Ag₂RhTi (No. 139), at 3 GPa by OFR2 → volume 15.1 A^3/atom